Calculated properties

crystal	system	theory	remark	Co 2p3/2 BE (vs. E_F, one-point calibration to experiment) [eV]
bare Co(0001) slab	surface Co atom (bonded to 9 Co, and to S of the adsorbate; 0.1 Å above the adsorbate-free surface's top heavy atom; one of 2 alike) beside reacted BuSH (split into C4H9S (on Co) and H (on Co)), coverage 1.19 × 10¹⁴ cm⁻²	RPBE ΔSCF on r²SCAN+rVV10 geometries	its lab check passed, but had no case like this; its calibration, in a metal, may not carry over; other products may be lower; about the mean of a spin-split line	778.13